First-principles data

amorphous InGaZnO4 (cooled at 270 K/ps), O atom (bonded to 1 In and 2 Zn; 2.90 Å from the defect) at an O vacancy holding one H (charge -1; as H on metal; the missing O was bonded to 1 In, 1 Ga and 2 Zn; nearest metals Ga at 1.9 Å, Zn at 2.1 Å, In at 2.3 Å, Ga at 2.4 Å and Zn at 2.5 Å) / HSE06 on r²SCAN geometries (remark: such values missed their lab check; a learned potential made the glass; metals trap two of the electrons, and in HSE06 such forms are almost never as stable as charge +1) / quadrupole coupling C_Q of ¹⁷O 2.57 MHz